Computed values

Within DFT (LDA), CSn7 in P-43m is found to have a calculated electronic band gap of 0.00 eV. Within SevenNet-0 (machine-learned potential), ordered Si0.25Ge0.75O2 in P3m1, no. 156 is found to have an atomic volume of 20.1 A^3/atom. The (11-20) surface plane of Cd2Hg2SeTe3 in R3m, no. 160 (6.9 Å thick film) was studied in PBE+D3(BJ) (remark: doubtful: it includes the strain energy of another functional's geometry), where its surface formation energy equals 0.34 J/m^2. Within DFT-r2SCAN, a neutral Pd vacancy in PtPdSi in I-4m2 (24-atom cell, from the pure elements) is found to have an E_f of 1.56 eV.